Simulation summary

Formula	Symmetry	Functional	Density of states at the Fermi energy [per eV per atom]
rhombohedral Sc4Au3Ge	R-3m	r2SCAN	0.50
tetragonal CaIr4Sn6	I-42m	r2SCAN	0.19